First-principles data

| Formula | Symmetry | Case | Method | Result |
|---|---|---|---|---|
| Zr4Sb2O | I4/mmm | (001) surface | DFT (r2SCAN) | E_vac − EF 3.34 eV |
| FeN5NiTh3(510) slab | No. 12 | - | r2SCAN+rVV10 | γ_surf 1.64 J m⁻² |
| Ga3Rh2Ru2Ti2(001) slab | No. 139 | slab: large | DFT (r2SCAN) | H2O adsorption energy (r2SCAN) -0.40 eV; NH3 adsorption energy (r2SCAN) -0.70 eV; ΔEad(H2O) − ΔEad(NH3) from DFT with r²SCAN 0.30 eV |
| C3Ga2Ta4 | No. 164 | - | DFT (r2SCAN) | total magnetic moment per atom 0.00 Bohr magnetons per atom |
| GeHgNa2O4 | No. 31 | - | DFT (r2SCAN) | volume 14.7 A^3/atom |
| B32ILi6Na2Ti12(0001) slab | No. 166 | - | DFT (r2SCAN) | E_vac − EF 3.27 eV |
| Fe6GeSb3 | No. 160 | - | DFT (r2SCAN) | maximum local moment m_max 2.67 μB; spontaneous magnetization 1.08 T; modulus of the electron spin polarization P(EF) 61 %; lowest energy among non-FM spin configurations, referenced to FM 11 meV per magnetic atom |
| Ba2GePd(101) slab | No. 11 | - | DFT (PBEsol) | E_vac − EF 2.38 eV |